r²SCAN gives Ca2ScZn3 [Cmmm] an elastic modulus c11 of 98.2 GPa, an elastic modulus c12 of 10.8 GPa, an elastic modulus c13 of 34.0 GPa, an elastic modulus c22 of 98.6 GPa, an elastic modulus c23 of 28.4 GPa and an elastic modulus c33 of 86.7 GPa.
r²SCAN gives RhZn3 [P6_3/mmc] a (ρλ)_max (worst transport axis) of 11.6 ×10⁻¹⁶ Ω m².
r²SCAN predicts that SrGa2O4 [P21/c] has an elastic modulus c44 of 33.8 GPa, an elastic modulus c55 of 39.5 GPa, an elastic modulus c66 of 37.2 GPa, an elastic modulus c15 of 0.1 GPa, an elastic modulus c25 of -5.7 GPa and an elastic modulus c35 of 8.5 GPa.
r²SCAN gives Zr4C2SbTe [P-6m2] an absorptive part of the interband relative permittivity at 3 eV of 11 and an absorptive part of the interband relative permittivity at 5 eV of 11.
r²SCAN gives Pr3Si2S8Br [C2/c] an energy offset between the first and second valence bands of 0.00 eV.
r2SCAN+rVV10 gives K3Tl2AgCl6 [C2/m] an energy offset between the first and second valence bands of 0.08 eV.
r²SCAN predicts that NiRuIrPt [P4mm] has a magnetization M of 0.17 Bohr magnetons per atom.
r2SCAN + spin-orbit coupling gives Cs2ZrIBr5 [I4mm] a valence-band spin splitting of 0.00 meV and a spin splitting of the conduction band of 0.00 meV.
r²SCAN gives VFe4Ni3 [Immm] a magnetization M of 1.36 Bohr magnetons per atom.
r2SCAN+rVV10 gives RbPdHCl6 [P-1] a shortest H–Cl distance of 1.56 angstrom, a shortest Pd–Cl distance of 2.33 angstrom and a shortest Rb–Cl distance of 3.41 angstrom.
r2SCAN+U+rVV10 predicts that TlV2Cl6 [C2/m] has a Tl 6s partial density of states at the Fermi level per eV per Tl atom of 0.014, a Tl 6p partial density of states at the Fermi level per eV per Tl atom of 0.036, a V 3d partial density of states at the Fermi level per eV per V atom of 1.37 and a Cl 3p partial density of states at the Fermi level per eV per Cl atom of 0.084.
r²SCAN predicts that BaWTeO5F2 [P2_1/c] has a pressure coefficient of the band gap dE_g/dP of -65.6 meV/GPa, a calculated volume deformation potential of the band gap aV of 2.66 eV, a calculated volume deformation potential of the minimum direct band gap of 2.66 eV and a bulk modulus (K) of 40.6 GPa.